{"compound": "O-covered Pt(111) (0.25 ML, fcc sites, 2×2)", "system": "C atom (in C9H9O3Ru; bonded to 2 H, C and Ru; C-C 1.44 Å, C-Ru 2.21 Å) of the adsorbed product of the step Ru(dmbd)(CO)3 → C9H9O3Ru* + H* (Ru(dmbd)(CO)3 dissociates at a C-H bond of one of the diene's methyls; dmbd = 2,3-dimethylbutadiene), coverage 0.94 per nm²", "method": "RPBE ΔSCF on r2SCAN+rVV10 geometries", "remark": "not checked against measurements; the program warned about the relaxation's electronic state; the product may have lower forms", "core-level C 1s binding-energy shift (relative to C bonded to 2 H, C and Ru in gaseous Ru(dmbd)(CO)3, after adding the adsorbate-free surface's work function) [eV]": -0.95}
{"compound": "amorphous oxide of Ga and Zn in the atomic ratio 1:2", "system": "Ga atom (neighbours O at 1.85, 1.87 and 1.88 Å; H at 1.64 Å; nearest metal Zn at 2.96 Å; 1.64 Å from the defect) at an O vacancy holding one H (charge +1; as H on metal; the missing O was bonded to 1 Ga and 3 Zn; nearest metals Ga at 1.8 Å, Zn at 2.0 Å, Zn at 2.3 Å, Zn at 3.1 Å and Ga at 3.4 Å)", "method": "HSE06 on r2SCAN geometries", "remark": "such values missed their lab check; a learned potential made the glass; includes a lasting rearrangement of the glass; the sign means little, as η is near 1", "gallium-71 quadrupolar coupling C_Q [MHz]": -10.2, "EFG asymmetry parameter η": 0.90}
{"compound": "sapphire (alumina)", "system": "(La_Al–C_O) defect complex, charge +1, spin 1/2, about C1 symmetry, nucleus: Al with 5 O at 1.83 to 1.98 Å and 1 C at 2.26 Å, 2.26 Å from the atom with the most spin", "method": "r2SCAN on HSE06 geometries", "remark": "this charge is never the stable one; the isotropic part lacks core polarization", "²⁷Al isotropic hyperfine coupling constant [MHz]": 68.0, "²⁷Al anisotropic hyperfine constant b (A∥ = a + 2b) [MHz]": 7.89}
{"compound": "the aqueous cleavage of the Zr-O bond of Zr(OSiH3)2(OH)-OSiH3 (a cluster model of a silicate of Zr) by HF", "system": "3 further explicit waters, etchant at 1 mol/L, a path on which the metal first binds the new group", "method": "ωB97M-V/C-PCM//B3LYP-D4", "remark": "this method missed its lab check; includes the metal's uptake of water; the metal may hold too few waters; forms with a further bridge, which can be much lower, were left out", "G(reactant complex) − G(separated reactants) at 25 °C [kJ/mol]": -58.8, "ΔG_TS1 relative to the sum of the isolated reactants (Zr–F bond making, T = 25 °C) [kJ/mol]": -19.6, "free energy of intermediate 1 (bond not yet cleaved, new ligand other than water bound to the metal) at 25 °C with respect to the separated reactants [kJ/mol]": -89.9, "ΔG‡ of TS2 (2 H transfers) measured from the separated reactants at 25 °C [kJ/mol]": -53.2, "free energy of intermediate 2, with the bond unbroken and a new non-aqua ligand on the metal centre, relative to the isolated reactants at 25 °C [kJ/mol]": -67.3, "Gibbs free energy of TS3 (Zr-O bond cleavage) relative to the separated reactants at 25 °C [kJ/mol]": -19.8}